Calculated properties

| crystal | space group | method | result |
|---|---|---|---|
| lanthanum gold ruthenium oxide LaAuRuO4 | Pmc2_1, #26 | DFT (r2SCAN) | largest atom-resolved magnetic moment 1.36 μB; μ0M 0.00 T; magnitude of the spin polarisation of the Fermi-level density of states 0.00 %; FM stabilisation energy against the most favourable competing order -80 meV per magnetic atom |
| ordered Bi2Te0.5S2.5 | P-3m1, #164 | r2SCAN+rVV10 | ΔHf -0.28 eV per atom |
| strontium copper chromium fluoride SrCuCrF6 | P-1, #2 | r2SCAN+U | ρ 3.94 g/cm3; ΔE vs. competing phases 102 meV per atom |
| yttrium zirconium telluride YZr2Te3 | P-62m, #189 | r2SCAN+rVV10 | cell volume per atom 25.6 Å3/atom |